Computed values

According to DD-PBE0, Al substituting for Hf at the (-111) twin boundary in monoclinic HfO2 (charge -1e, solute coverage 1/1.32 nm⁻²) (remark: not checked against measurements; no finite-size charge correction; the two grains differ in potential) has an impurity segregation energy at the most favourable site with respect to a substitutional lattice site in bulk HfO2 (negative = exothermic) of -0.64 eV.